DFT results

Calculations on monoclinic Si$_{10}$GeC [Cm] with r²SCAN+SOC yield a mean atomic volume of 18.5 A^3/atom.
With MS-B86bl, we obtain for tetragonal Mg$_{2}$BC$_{2}$ [I4/mmm] a mean atomic volume of 11.8 A^3/atom.